- Ba7PdAu4 (Cm, No. 8): r2SCAN G-modulus 9.7 GPa, E 25.6 GPa, Poisson ratio 0.32, volumetric mass density 6.45 g/cm3, hydrostatic bulk modulus 23.1 GPa, universal anisotropy index A^U 0.48
- BaAgTeF (P4/nmm, No. 129): r2SCAN+rVV10 bandgap pressure coefficient αP 65.0 meV/GPa, computed slope of Eg versus the natural logarithm of volume -3.08 eV, computed slope of the minimum direct gap vs. ln(V/V0) -3.08 eV, hydrostatic bulk modulus 47.4 GPa
- La8NiIr3Au4 (R-3m, No. 166): r2SCAN density of electronic states at εF 0.53 per eV per atom
- Rb2ScPu3O12 (C2/m): r2SCAN+U Rb-site Vzz 0.64 ×10²¹ V/m², quadrupole asymmetry parameter for rubidium 0.99, Rb quadrupolar coupling constant CQ (absolute value) 2.08 MHz, highest Rb NQR frequency 1.20 MHz, Sc-site Vzz 2.34 ×10²¹ V/m², quadrupole asymmetry parameter for scandium 0.53
- NiAl5 (P4/mmm, No. 123): r2SCAN imaginary part of the dielectric constant due to interband transitions at 3 eV 13, imaginary part of the dielectric constant due to interband transitions at 5 eV 4.3
- KNb4O6 (P4/mmm, No. 123): r2SCAN density of electronic states at εF 0.26 per eV per atom
- LaMgGe2 (I41/amd, No. 141): r2SCAN (ρλ)_max (worst transport axis) 60.9 ×10⁻¹⁶ Ω m²
- BaPb2Ti2O7 (R32, No. 155): r2SCAN with spin–orbit coupling spin splitting of the valence band 0.00 meV, conduction-electron spin splitting 48 meV
- Sr10Ca (C2/m, No. 12): r2SCAN hydrostatic bulk modulus 12.1 GPa
- Mn(SO4)2·2H2O (P-1, No. 2): r2SCAN+U+rVV10 3d-projected electron count per Mn site in the occupied bands 4.8, DOS-weighted average of E − E_VBM over occupied Mn 3d states -4.35 eV, 1s-projected electron count per H site in the occupied bands 0.4, DOS-weighted average of E − E_VBM over occupied H 1s states -7.33 eV, 3p-projected electron count per S site in the occupied bands 1.2, DOS-weighted average of E − E_VBM over occupied S 3p states -6.00 eV
- Zn2InGa4 (Immm, No. 71): r2SCAN distance between nearest zinc atoms 2.48 Å, distance between nearest gallium atoms 2.59 Å, distance between the nearest indium and gallium atoms 3.06 Å
- Sr2BiAlS5 (Cmc21, No. 36): r2SCAN bulk modulus B0 48 GPa
- Ga2AlVO6 (C2/c, No. 15): r2SCAN+U hole effective mass at 3° from the normal to the ab plane 4.1 m₀, effective mass of holes at 3° to the a-axis 8.6 m₀, effective hole mass parallel to b 10 m₀
- KSbP2S6 (P21, No. 4): r2SCAN effective mass of holes at 22° to the a-axis 1.5 m₀, hole mass mh at 12 degrees from [101] 2.0 m₀, effective hole mass parallel to b 3.6 m₀
- NbCoNiRh (Pmmm, No. 47): r2SCAN distance between the nearest niobium and cobalt atoms 2.62 Å, distance between the nearest nickel and rhodium atoms 2.62 Å
- BaAgInTe3 (P21/m): r2SCAN+rVV10 distance between nearest silver atoms 2.83 Å, distance between the nearest silver and tellurium atoms 2.84 Å, distance between the nearest indium and tellurium atoms 2.87 Å, distance between the nearest barium and tellurium atoms 3.51 Å
- Ti2W2Rh (I4/mmm): r2SCAN real dielectric function ε1(633 nm) 0.88, imaginary relative permittivity (2nk) at 633 nm 32
- Mn3Pt4Ga (I4/mmm): r2SCAN atomic volume 14.7 Å^3/atom
- Y5Ni2Te (I4/mcm, No. 140): r2SCAN unscreened Drude plasma frequency ħω_p 2.08 eV, lowest plasmon energy 13.67 eV, −ε1/ε2 at 633 nm 0.02, solar absorptance αs (opaque) 45 %, luminous transmittance T_lum for a 10 nm thin film 30 %, energy width ΔE of the hyperbolic window 0.00 eV
- Au4Ga3Sn3 (P3m1, No. 156): r2SCAN bulk modulus B0 82 GPa
- Mg2OS (Pmmn, No. 59): r2SCAN C44 84.4 GPa, C55 35.7 GPa, C66 85.1 GPa
- La8Rh3Ir2 (C2/m, No. 12): r2SCAN computed band gap including spin-orbit coupling 0.00 eV
- Na2AgRuF8 (Cmmm): r2SCAN net magnetization 0.00 μ_B/atom
- LiSrScCl6 (P-31c, No. 163): r2SCAN+rVV10 effective mass of electrons 16.00 m₀